{"formula": "InAu5Sb2", "sg": "P21/m, No. 11", "case": "Cd_In defect, site fraction 1/4", "xc": "SOGGA", "remark": "doubtful: it includes the strain energy of another functional's geometry", "energy of substitution [eV]": 0.24}
{"formula": "HfNi2Si2", "sg": "I4/mmm, No. 139", "case": "Ag_Hf defect, site fraction 1/5", "xc": "r2SCAN+SOC", "energy of substitution [eV]": 3.74}
{"formula": "Y2Rh3Au", "sg": "R-3m, No. 166", "case": "In_Au defect, site fraction 1/4", "xc": "DFT-LDA", "remark": "doubtful: it includes the strain energy of another functional's geometry", "energy of substitution [eV]": 0.18}
{"formula": "Be12Fe", "sg": "I4/mmm, No. 139", "case": "Ti_Fe defect, site fraction 1/4", "xc": "MACE-MPA-0 (machine-learned potential)", "energy of substitution [eV]": -0.93}
{"formula": "Ga3Al3N2P4", "sg": "Pm, No. 6", "case": "Pb_Ga defect (next to 3 N), site fraction 1/6", "xc": "GGA-PBEsol", "energy of substitution [eV]": 1.91}
{"formula": "Cs4FeO3", "sg": "P-1, No. 2", "case": "Au_Fe defect, site fraction 1/4", "xc": "GGA-PBEsol", "energy of substitution [eV]": 1.10}
{"formula": "ZnO", "case": "Se_O defect, site fraction 1/24", "xc": "DFT-LDA", "remark": "doubtful: it includes the strain energy of another functional's geometry", "energy of substitution [eV]": 3.26}
{"formula": "Co2Al5", "sg": "P63/mmc, No. 194", "case": "Sn_Co defect (12-fold site), site fraction 1/8", "xc": "MACE-MPA-0 (machine-learned potential)", "energy of substitution [eV]": 3.25}
{"formula": "trigonal GeSb4Te7", "case": "Mg_Sb defect (site 1 of 2), site fraction 1/16", "xc": "HSE", "remark": "doubtful: it includes the strain energy of another functional's geometry", "energy of substitution [eV]": -1.44}
{"formula": "Pb2TiSnO6", "sg": "R3, No. 146", "case": "Bi_Pb defect (site 2 of 2), site fraction 1/8", "xc": "r²SCAN", "energy of substitution [eV]": 1.81}
{"formula": "Cd3SnTe4", "sg": "I-42m", "case": "Al substituting for Sn, 1 in 4", "xc": "GGA-PBEsol", "energy of substitution [eV]": -0.12}
{"formula": "Ba2SeTe", "sg": "Pmmn", "case": "S substituting for Se, 1 in 8", "xc": "r2SCAN+SOC", "remark": "doubtful: it includes the strain energy of another functional's geometry", "energy of substitution [eV]": 0.00}